| Formula | Space group | Theory | Calculated band gap [eV] |
|---|---|---|---|
| MgPtAl5 | P4/mmm, #123 | HISS | 0.00 |